{"formula": "C5H18N2O21Se6V3", "sg": "P1", "xc": "r²SCAN+U+rVV10 shifted to the HSE06 gap", "direct absorption onset at α = 1 μm⁻¹ [eV]": 5.15, "calculated optical absorption onset relative to Eg [eV]": 1.27, "direct absorption onset at α = 10 μm⁻¹ [eV]": 6.14, "α_direct at λ = 589 nm [per μm]": 0.00, "limiting efficiency of a 0.5-micrometre-thick solar cell based on the direct absorption spectrum [%]": 0.0}
{"formula": "Na2FeIO6", "sg": "P21/c", "xc": "r²SCAN shifted to the HSE06 gap", "direct absorption onset at α = 1 μm⁻¹ [eV]": 3.36, "calculated optical absorption onset relative to Eg [eV]": 0.38, "direct absorption onset at α = 10 μm⁻¹ [eV]": 3.61, "α_direct at λ = 589 nm [per μm]": 0.00, "limiting efficiency of a 0.5-micrometre-thick solar cell based on the direct absorption spectrum [%]": 1.8}
{"formula": "beta-bismuth ferrite", "sg": "Pnma", "xc": "r²SCAN+U shifted to the HSE06 gap", "direct absorption onset at α = 1 μm⁻¹ [eV]": 3.14, "calculated optical absorption onset relative to Eg [eV]": 0.21, "direct absorption onset at α = 10 μm⁻¹ [eV]": 3.29, "α_direct at λ = 589 nm [per μm]": 0.00, "limiting efficiency of a 0.5-micrometre-thick solar cell based on the direct absorption spectrum [%]": 3.5}
{"formula": "Li5PaO5", "sg": "C2/m", "xc": "r²SCAN shifted to the HSE06 gap + spin-orbit coupling", "direct absorption onset at α = 1 μm⁻¹ [eV]": 4.97, "calculated optical absorption onset relative to Eg [eV]": 0.26, "direct absorption onset at α = 10 μm⁻¹ [eV]": 5.99, "α_direct at λ = 589 nm [per μm]": 0.00, "limiting efficiency of a 0.5-micrometre-thick solar cell based on the direct absorption spectrum [%]": 0.0}